DFT results

With r2SCAN ΔSCF on r2SCAN+rVV10 geometries, we obtain for a Si atom (in C6H18N3Si; bonded to 3 N, and to 2 Pd of the surface) of reacted SiH(NMe2)3 (split into C6H18N3Si (on Pd) and H (on Pd)) on clean Pd(111) (coverage 0.95 per nm²) (remark: not checked against measurements; other products may be lower) a core-level Si 2p3/2 binding-energy shift (relative to Si bonded to H and 3 N in gaseous SiH(NMe2)3, after adding the adsorbate-free surface's work function) of -0.03 eV, an initial-state part of the Si 2p3/2 shift (relative to Si bonded to H and 3 N in gaseous SiH(NMe2)3, after adding the adsorbate-free surface's work function) of 2.65 eV and a final-state (screening) part of the Si 2p3/2 shift (relative to Si bonded to H and 3 N in gaseous SiH(NMe2)3, after adding the adsorbate-free surface's work function) of -2.68 eV.
Calculations on an O atom (neighbours Zn at 1.88 Å (which has 3 O), Zn at 1.99 Å (4 O), Zn at 2.14 Å (4 O), In at 2.20 Å (6 O); 3.05 Å from the defect) at an O vacancy (charge +2; the missing O was bonded to 4 Zn; nearest metals Zn at 2.0 Å, Zn at 2.1 Å, Zn at 2.3 Å, Zn at 2.5 Å and Zn at 3.5 Å) in amorphous In-Zn oxide (In:Zn = 1:2) with LAK on r2SCAN geometries (remark: such values missed their lab check; a learned potential made the glass; includes a lasting rearrangement of the glass) yield a NQCC C_Q for ¹⁷O of -1.76 MHz and an electric-field-gradient (EFG) asymmetry η of 0.65.
With hybrid DFT (HSE06), we obtain for the scandium-tungsten pair (Sc_Hf–W_Hf) in monoclinic HfO2 (charge -1, spin 1, about C1 symmetry, nucleus: O with 2 Hf at 2.04 to 2.10 Å and 1 W at 2.06 Å, 2.06 Å from the atom with the most spin) a p-projected spin magnetization within the atom's PAW sphere of 0.024 electrons.
Calculations on cubic CoSi (P213, no. 198) (B20 structure, in tension along [100], other stresses relaxed) with DFT (r2SCAN) yield a deformation energy ΔE at 30% strain in tension of 353.4 meV/atom.
With r2SCAN+rVV10, we obtain for the reaction Na-O + H2 → Na-H + H-O of one molecule with one Na-O bond in a-Na2Si2O5 (at one 2.23 Å bond picked as typical, with the attacked Na bonded to 5 O, and the leaving O to 1 Si and 3 Na at angles of 97°, 97° and 134° to the bond, in the product) (remark: a learned potential made the glass; other bonds change too; the attacked bond doesn't fully break) a Bader effective charge of the Na being attacked of 0.86 e, a leaving O Bader charge of -1.53 e, a q_Bader(attacking H of the molecule) of -0.76 e and a transferred-H Bader charge of 0.67 e.
With rev-vdW-DF2, we obtain for the transition state for nitrogen diffusion into ferromagnetic nickel(111) (2.1 N atoms/nm², between its most stable site up to 2.15 Å deep and that 2.15 to 4.3 Å deep) a signed vertical distance of N above the clean slab's top atoms of -2.12 Å, a distance from the nitrogen atom to its nearest nickel neighbor of 1.69 Å, an atoms-in-molecules (AIM) charge of nitrogen of -0.84 e and a magnetic moment change of the slab of -3.0 Bohr magnetons.
With r2SCAN on r2SCAN+rVV10 geometries, we obtain for a C atom (bonded to 3 H and C; 5.1 Å above the adsorbate-free surface's top heavy atom; one of 3 alike) of intact adsorbed Mo(NtBu)2(NMe2)2 on Ru(0001) with a quarter monolayer of atomic oxygen adsorbed at hcp hollows in a (2×2) arrangement (coverage 0.57 per nm²) (remark: the hole is probably overscreened in this small cell; a charge-transfer final state, so the main line may lie higher) a net Bader charge of the core-ionized carbon atom, core-hole charge included of -1.09 e and an adsorbate's uptake of Bader electrons in response to core ionisation (overstates the charge transfer) of 0.65.
With PBEsol ΔSCF on HSE06 geometries, we obtain for a Zn atom (bonded to 4 O at 1.98 to 2.22 Å; 2.5 Å from the defect's centre; 1.2 Å into the amorphous Al2O3 from the interface) at N on O's site with added H (charge +5; spin moment 1 μB; 1.1 Å into the amorphous InGaZn4O7 from the interface) in a stack of a-Al2O3 on a-InGaZn4O7 (remark: atoms' shifts narrowly missed their lab check; one small model of the interface; the mean of any spin-split line; includes a wider rearrangement of the stack; atoms move off their sites) a ΔBE (Zn 2p, same atom, with defect minus without) of 1.89 eV.
Calculations on the band of the Si-H stretch of SiH bonded to three Mo (one mode per cell) at the reacting site after the step SiH4 → SiH3* + H* on clean Mo(110) (1.1 nm² cell) with r2SCAN+rVV10 (remark: the product may have lower forms) yield an average interatomic distance in the bonds that stretch of 1.484 Å and a Cartesian spring constant between the bonded atoms along the internuclear axis of 16.8 eV/Å².
With DFT (LDA), we obtain for a parallel bilayer of H-WTe2 on PtS2 in AbC CaC stacking (sites lettered from the bottom, anions in capitals, strained to a common lattice) (remark: not checked against measurements) an energy relative to AbC AbA stacking of 77.39 meV per unit cell, a vertical distance between the nearest atomic planes of adjacent layers of 3.836 Å and a potential step (top vacuum minus bottom vacuum) of 162.7 mV.
With r2SCAN+rVV10, we obtain for hydroxylated MgO(111) with 9.8 of its 13.1 bridging OH groups per nm² replaced by Cl (0.92 nm² cell) (remark: a rebuilt layer, which a real surface needn't reach; from a provisional projection) an initial mean ICOHP of the Mg–O back bonds that survive modification, for surface Mg that ends up lifted and bonded to 3 added Cl of -1.52 eV and a mean ICOHP after surface treatment for the intact magnesium–oxygen back bonds of a lifted surface Mg attached to 3 added Cl of -1.48 eV.
With harmonic transition-state theory on RPBE//rev-vdW-DF2, we obtain for Pt(acac)2* + O* → Pt(acac)* + CH3C(O)2CHC(CH3)O* on Pt(111) (acac: acetylacetonate) (remark: the saddle is only one stage's, and another may be higher; DFT didn't follow the whole path) a log10 of the forward rate constant in s⁻¹ at 200 °C, per site at unit coverages of -7.7, a log10 of the forward rate constant in s⁻¹ at 300 °C, per site at unit coverages of -4.3, a log10 of the forward rate constant in s⁻¹ at 400 °C, per site at unit coverages of -2.0 and a log10 of the site-normalized backward rate constant in s⁻¹ at unit coverages, 300 °C of -7.9.
Calculations on an O atom (bonded to 2 In and 1 Ga; 3.28 Å from the defect) at an O vacancy (charge +2; the missing O was bonded to 2 In and 2 Ga; nearest metals Ga at 2.4 Å, In at 2.5 Å, Ga at 2.6 Å, In at 2.9 Å and In at 3.6 Å) in amorphous phase of In-Ga-Zn-O with 2:3:1 cation stoichiometry with HSE06 on r2SCAN geometries (remark: such values missed their lab check; a learned potential made the glass) yield a NQCC C_Q for ¹⁷O of 5.57 MHz.
With HISS, we obtain for an antimony substitutional on nitrogen in wurtzite AlN (P63mc, no. 186) (net spin 2 μB at charge +2 and 1 μB at charge +1) (remark: the spin is unsure; from an extrapolated curve; such barriers missed their lab check, and real ones can be far lower) a ΔE_b for hole capture, q = +1 (classical, from potential energy curves along the configuration coordinate) of 0.43 eV.
Calculations on interstitial titanium in orthorhombic IrSi (Pnma, no. 62) with DFT (r2SCAN) (remark: not checked against measurements; it pushes an atom of Ir off its site) yield a heat of solution of Ti from bulk titanium of 0.99 eV.
With optB86b-vdW on r2SCAN geometries, we obtain for a bismuth substitutional on cobalt in cubic CoSi2 (Fm-3m, no. 225) (rich limits set by the pure elements or spontaneous vacancies, ignoring other compounds) (remark: not checked against measurements) a solution energy of Bi under Co-rich conditions, relative to bulk Bi of 5.18 eV and a solution energy of Bi under Si-rich conditions, relative to bulk Bi of 3.84 eV.
With PBEsol on r2SCAN+rVV10 geometries, we obtain for perovskite BaZrO3 with 1 Mg for Zr and 2 Ta for Zr in 8 formula units (lowest arrangement found, stress-free, space group P4/mmm, pseudocubic axes a ≤ b ≤ c) (remark: not checked against measurements; its symmetry isn't settled) an a-axis Born effective charge averaged over the Ba atoms of 2.76 e, an average Born effective charge of Ba along the b axis of 2.78 e, a mean cc component of the Born effective charge tensor of Ba of 2.78 e, an a-axis Born effective charge averaged over the Mg atoms of 2.50 e, an average Born effective charge of Mg along the b axis of 2.64 e and a mean cc component of the Born effective charge tensor of Mg of 2.64 e.
Calculations on the reaction SiHCl2* → SiHCl* + Cl* (decomposition of an adsorbed fragment; the group's Cl moves to a surface Ge atom that is three or more bonds from its site, and its Si atom bonds to a surface Ge atom that is two bonds from its site) at the two atoms of one dimer (Ge-SiHCl2 and Ge-H) on otherwise clean Si(001)-(2×1) with a Ge top layer (2.36 nm² cell) with transition-state theory on r2SCAN+rVV10 (remark: this method missed its lab check on barriers; the reference surface relaxed to a lower form) yield a log k (base 10, s⁻¹), 400 °C of 6.5, a log k (base 10, s⁻¹), 600 °C of 7.8 and a log k (base 10, s⁻¹), 800 °C of 8.7.
With PBEsol on HSE06 geometries, we obtain for the hafnium-lithium pair (Hf_Si–Li_i) in low quartz (SiO2) (charge 0, spin 1/2, about C2 symmetry, nucleus: Hf with 4 O at 1.94 to 2.05 Å, part of the defect and with the most spin) (remark: this charge is never the stable one) a net spin within the atom's Voronoi cell of 0.509 electrons.
Calculations on a near-interface Si dangling-bond defect in Si2N2O/Si(001) (three Si neighbors) after substitution of Sb for the undercoordinated atom (1.0 Å into the Si from interface 2) with DFT (r2SCAN) (remark: one site in one model; not checked against measurements) yield a passivation reaction energy (negative if exothermic) exchanging atoms with rhombohedral Sb and Si (Fermi level at mid-gap of Si) of -0.94 eV.
Calculations on an intermediate of the gas-phase ligand exchange ZrF4 + BCl3 → ZrClF3 + BCl2F (singlet, with both the old and the new bonds) with PBE0-D3(BJ)//ωB97X-D3(BJ) (remark: not checked against measurements) yield a relative enthalpy at 298 K (vs. separated reactants) of -43.0 kJ mol⁻¹.
With rev-vdW-DF2//r2SCAN+rVV10, we obtain for the reaction C5H5* + H* → CpH (ligand's removal by adsorbed hydrogen; following CpH → C5H5* + H*) on clean Al(111) (1.10 nm² cell) (remark: not checked against measurements) an activation energy barrier (E_a) of 0.65 eV, a reverse barrier height with respect to the products in their adsorbed state of 0.97 eV and an overall activation energy, largest rise from any state to a later one, with desorption included of 0.76 eV.
With RPBE, we obtain for W_Al substitutional defect at the coincidence-site interface of Al3Sc(111) and Ta-terminated WC-structured TaN(0001) (one solute atom per 0.87 nm², matched at 1:4 surface cells, rotated by 0°, TaN strained by -1.6% and -1.6%) (remark: not checked against measurements; an idealized interface, with no sites tried inside the TaN) a solute binding energy at the most stable site relative to a substitutional site in bulk Al3Sc, negative if bound of 0.07 eV.
With dielectric-dependent range-separated hybrid r2SCAN, we obtain for As on Se's site in free-standing monolayer 1T-SnSe2 a favored charge state with the Fermi energy at the gap centre of 1 e, a highest thermodynamically stable charge state of 1 e and a stable charge state, min. of -1 e.